| Formula | Space group | Method | Result |
|---|---|---|---|
| Ca2SiO3Cl2 | I4/m, #87 | DFT-r2SCAN | number of electrons in occupied 3p states per Si atom 0.9; VBM-referenced center of mass of the occupied Si 3p partial DOS -4.49 eV; number of electrons in occupied 2p states per O atom 5.3; VBM-referenced center of mass of the occupied O 2p partial DOS -2.56 eV; number of electrons in occupied 3p states per Cl atom 5.8; VBM-referenced center of mass of the occupied Cl 3p partial DOS -1.25 eV |
| FeRu3O6 | Cmmm | r2SCAN+U | shear modulus 67.5 GPa; elastic modulus 183 GPa; Poisson's ratio ν 0.35; crystal density 6.83 g cm⁻³; bulk modulus of elasticity 198 GPa; universal anisotropic index 0.83 |
| NiPt5 | C2/m, #12 | DFT-r2SCAN | D(E_F) 1.05 per eV per atom |
| TlAg(SO4)2 | C2/m, #12 | DFT-r2SCAN | electron density-of-states effective mass 0.76 m0; N_C (300 K) 1.7e+19 cm^-3; splitting between the lowest and second-lowest conduction bands 3.61 eV; hole mass 5.4 m0; DOS effective mass m*_DOS (holes) 11 m0; effective density of states in the valence band at 300 K 9.3e+20 cm^-3 |
| Cr5Rh | Cmmm, #65 | DFT-r2SCAN | ε_2 at 0.5 eV excluding the intraband (Drude) term 47; ε_2 at 0.75 eV excluding the intraband (Drude) term 26; ε_2 at 1 eV excluding the intraband (Drude) term 31; ε_2 at 1.25 eV excluding the intraband (Drude) term 34; ε_2 at 1.5 eV excluding the intraband (Drude) term 32; ε_2 at 2 eV excluding the intraband (Drude) term 23 |
| MgPd2P | Pnma | DFT-r2SCAN | ε_2 at 3 eV excluding the intraband (Drude) term 10; ε_2 at 5 eV excluding the intraband (Drude) term 7.0 |
| VAl12 | Im-3, #204 | DFT-r2SCAN | ε_2 at 0.5 eV excluding the intraband (Drude) term 111; ε_2 at 0.75 eV excluding the intraband (Drude) term 90; ε_2 at 1 eV excluding the intraband (Drude) term 87; ε_2 at 1.25 eV excluding the intraband (Drude) term 77; ε_2 at 1.5 eV excluding the intraband (Drude) term 62; ε_2 at 2 eV excluding the intraband (Drude) term 43 |
| TaOBrCl2 | C2/m, #12 | r2SCAN+rVV10 | formation energy -1.94 eV per atom |
| CoRhPd2As2 | P-4m2 | DFT-r2SCAN | ε_2 at 0.5 eV excluding the intraband (Drude) term 24; ε_2 at 0.75 eV excluding the intraband (Drude) term 28; ε_2 at 1 eV excluding the intraband (Drude) term 32; ε_2 at 1.25 eV excluding the intraband (Drude) term 32; ε_2 at 1.5 eV excluding the intraband (Drude) term 36; ε_2 at 2 eV excluding the intraband (Drude) term 21 |
| AcMg4In2 | R-3m, #166 | DFT-r2SCAN | avg. Bader vol. (Ac) 30.8 Å3; avg. Bader vol. (Mg) 10.6 Å3; avg. Bader vol. (In) 55.9 Å3 |
| NaFe3V3O12 | P1 | r2SCAN+U | formation energy -2.11 eV per atom |
| NbMnFeSn | F-43m, #216 | DFT-r2SCAN | number of electrons in occupied 5s states per Sn atom 1.3; occupied Sn 5s band center relative to the Fermi level -8.92 eV; number of electrons in occupied 5p states per Sn atom 3.1; occupied Sn 5p band center relative to the Fermi level -3.97 eV |